Calculated properties

crystal  space group  theory  remark  result
Ag₂Au₃Zn  P4/mmm, tetragonal  HISS+SOC  -  volume 16.8 Å³ per atom
CaZnSSe  Pmm2  PET-OMat-S (machine-learned potential)  without LO-TO splitting  highest zone-center phonon frequency 275 cm⁻¹
BaSbAuTe3  P21/m  PET-OMAD-S (machine-learned potential)  -  volume 32.5 Å³ per atom
Ta2WB2  P4/mbm  BEEF-vdW  -  density of states within about 0.2 eV of the Fermi level 0.224 states/eV per atom